CuO4S [Pban, #50] / r2SCAN+rVV10 / formation enthalpy: -1.2 eV/atom; vs measured: CuO4S (Pnma): formation enthalpy = -1.3298 eV/atom (298 K)
BaNiCuSi [P-6m2] / r²SCAN / formation enthalpy: -0.4 eV/atom
AsPd4Sn [Pnma, #62] / r²SCAN / formation enthalpy: -0.5 eV/atom
AsCoV [P-62m, #189] / r²SCAN / formation enthalpy: -0.4 eV/atom
Sc2RuAl [P4/mmm] / r²SCAN / formation enthalpy: -0.6 eV/atom
Hf6In2N [Fm-3m, #225] / r²SCAN / formation enthalpy: -0.5 eV/atom
Ge4KPt4 [I422, #97] / r²SCAN / formation enthalpy: -0.5 eV/atom
GaInZnZr [Pmmm, #47] / r²SCAN / formation enthalpy: -0.4 eV/atom
Sr6N3HCl2 [P-3m1] / r²SCAN / formation enthalpy: -1.4 eV/atom
Mn2O6SnTl [P1, #1] / r2SCAN+U / formation enthalpy: -1.7 eV/atom
BrHgIn [P4/nmm, #129] / r2SCAN+rVV10 / formation enthalpy: -0.4 eV/atom
CuMnSn2Te5 [Cmc21] / r2SCAN+rVV10 / formation enthalpy: -0.2 eV/atom
AgBr6Co2 [C2/c, #15] / r2SCAN+U+rVV10 / formation enthalpy: -0.5 eV/atom
Co2Te3Se [C2/m] / r2SCAN+rVV10 / formation enthalpy: -0.2 eV/atom
InSnSe2 [I4mm] / r2SCAN+rVV10 / formation enthalpy: -0.5 eV/atom
AsGaRh4 [Pmc2_1, #26] / r²SCAN / formation enthalpy: -0.4 eV/atom
AsHO3 [P2_1/c, #14] / r2SCAN+rVV10 / formation enthalpy: -1.2 eV/atom
Pd4Pt5Zn2 [C2/m, #12] / r²SCAN / formation enthalpy: -0.3 eV/atom
Ba6Ca2O18Ru3Ta [Cm, #8] / r²SCAN / formation enthalpy: -2.6 eV/atom
NbO6Sr2Zr [Fm-3m, #225] / r²SCAN / formation enthalpy: -3.3 eV/atom
Hf2O9ScSr3 [P-3m1, #164] / r²SCAN / formation enthalpy: -3.4 eV/atom
Au31Mn9 [P4/m, #83] / r²SCAN / formation enthalpy: -0.2 eV/atom
In5Sn6Sr4 [Cmc2_1, #36] / r²SCAN / formation enthalpy: -0.5 eV/atom
CoF3H [P2_1/c, #14] / r2SCAN+U+rVV10 / formation enthalpy: -2.0 eV/atom